N2* on Si-terminated PtSi(011) (setting with b < a < c) | rev-vdW-DF2 | d_N–N of the adsorbed species: 1.10 Å
GaN(10-10) (clean surface), surface Ga atom (bonded to 3 N, and to O of the adsorbate; 0.1 Å below the adsorbate-free surface's top heavy atom) beside reacted MoO2Cl2 (split into ClMoO2 (on Ga and N) and Cl (on Ga)), adsorbate coverage of 1.01 per nm² | r2SCAN on r2SCAN+rVV10 geometries (remark: other products may be lower) | ground-state q_Bader(Ga): 1.67 e | q_Bader(Ga) with the core hole (hole charge included): 2.00 e